| compound | symmetry | system | theory | remark | result |
|---|---|---|---|---|---|
| tantalum mononitride | P-6m2, No. 187 | free-standing 0.99 nm diameter [10-10] nanowire, 36 atoms per unit cell, composition Ta18N18 | PBEsol on rescaled r2SCAN geometries | this method missed its lab check on elements' work functions | electron work function 4.17 eV |
| adlayer of CoCp on Co/Si-terminated CoSi(100) | - | surface cell area 1.17 nm² | rev-vdW-DF2 | a forced packing, past saturation | surface work function at 5.1 adsorbates/nm² 4.02 eV; mean Bader charge per adsorbate at 5.1 per nm² -0.38 e |
| Ir | Fm-3m | free-standing 0.77 nm thick (100) film, 4 atomic layers, with 6.7 F atoms/nm² adsorbed in an ordered layer on the top face | r2SCAN | this method missed its lab check on elements' work functions | WF (avg. of top and bottom faces) 6.00 eV |
| bare Mo(110) | - | full inhibitor layer of acetylacetone (enol) (bound by Hacac → C5H7O2* + ½ H2), 1.54 nm² cell, 3.3 molecules per nm² | r2SCAN+rVV10 | this form may be reached only by further steps | vacuum level relative to the Fermi level, E_vac − EF 3.08 eV |
| an adlayer of OH on Sc/Si-terminated ScSi(010) (axes c < a < b) | - | 1.16 nm² cell | rev-vdW-DF2 | the surface itself rearranges | surface work function at 6.9 adsorbates/nm² 3.42 eV; mean Bader charge per adsorbate at 6.9 per nm² -0.72 e; surface work function at 8.6 adsorbates/nm² 3.42 eV; mean Bader charge per adsorbate at 8.6 per nm² -0.71 e; surface work function at 10.3 adsorbates/nm² 3.49 eV; mean Bader charge per adsorbate at 10.3 per nm² -0.71 e |
| pseudomorphic Al on bare TiN(100) | - | 3 monolayers | r2SCAN+rVV10 | - | work function, φ 4.19 eV; shortest distance between the first layer and substrate N atoms 1.95 Å; first-layer Bader charge per atom 0.32 e; absolute Hirshfeld spin moment per atom of the top layer 0.00 μ_B |
| pseudomorphic Rh on Al(100) | - | 1 monolayer | r2SCAN+rVV10 | - | work function, φ 4.67 eV; shortest distance between the first layer and substrate Al atoms 2.44 Å; absolute Hirshfeld spin moment per atom of the top layer 0.00 μ_B; d-band centre of the outermost atomic layer, referenced to the Fermi energy -1.56 eV |
| adsorbate layer of CH3 on Al3Ta(110) with Al termination | - | surface cell area 1.4 nm² | rev-vdW-DF2 | - | surface work function at 0.7 adsorbates/nm² 4.21 eV; mean Bader charge per adsorbate at 0.7 per nm² -0.73 e; surface work function at 2.9 adsorbates/nm² 4.68 eV; mean Bader charge per adsorbate at 2.9 per nm² -0.71 e; surface work function at 4.3 adsorbates/nm² 4.85 eV; mean Bader charge per adsorbate at 4.3 per nm² -0.70 e |
| pristine Cu(111) | - | full inhibitor layer of 1-octanethiol (bound by OctSH → C8H17S* + ½ H2), grafting density 6.1 molecules/nm², 1.48 nm² simulation cell | r2SCAN+rVV10 | - | vacuum level relative to the Fermi level, E_vac − EF 2.94 eV |
| (112) facet of tetragonal WSi2, Si-terminated, with adsorbed OH | - | surface cell area 1.24 nm² | rev-vdW-DF2 | the surface itself rearranges | surface work function at 7.2 adsorbates/nm² 3.96 eV; mean Bader charge per adsorbate at 7.2 per nm² -0.82 e; surface work function at 9.6 adsorbates/nm² 4.09 eV; mean Bader charge per adsorbate at 9.6 per nm² -0.83 e; surface work function at 12.1 adsorbates/nm² 4.20 eV; mean Bader charge per adsorbate at 12.1 per nm² -0.82 e |
| nickel monoaluminide | Pm-3m, No. 221 | free-standing 0.61 nm thick (110) film, slab of 3 atomic layers, ordered F adlayer (8.6 atoms/nm²) on the top surface | r2SCAN | this method missed its lab check on elements' work functions | WF (avg. of top and bottom faces) 4.98 eV |
| Pt | Fm-3m | free-standing 0.74 nm diameter [110] nanowire, 8 atoms per repeat | r2SCAN on rescaled PBEsol geometries | this method missed its lab check on elements' work functions | electron work function 5.41 eV |